{"formula": "greenockite (CdS)", "case": "(11-20) surface, 4.1 Å slab", "xc": "DFT (PBEsol)", "mean nearest-neighbor separation [Å]": 2.446, "slab thickness between the outermost nuclei [Å]": 2.412, "minimum distance between any two atoms [Å]": 2.446}
{"formula": "Mn2B", "sg": "I4/mcm", "case": "(101) surface, 6.4 Å film", "xc": "DFT (PBE)", "remark": "doubtful", "mean nearest-neighbor separation [Å]": 2.062, "slab thickness between the outermost nuclei [Å]": 5.083, "minimum distance between any two atoms [Å]": 1.945}
{"formula": "CaF2-type CoSi2", "case": "(111) surface, 6.1 Å slab", "xc": "DFT (PBEsol)", "mean nearest-neighbor separation [Å]": 2.284, "slab thickness between the outermost nuclei [Å]": 4.442, "minimum distance between any two atoms [Å]": 2.276}
{"formula": "TiCrI6", "sg": "R3", "case": "free-standing 2D crystal, 3L", "xc": "PBE+D3(BJ)", "mean nearest-neighbor separation [Å]": 2.741, "vertical distance between the top and bottom atoms [Å]": 16.20, "mean interlayer d-spacing [Å]": 6.510}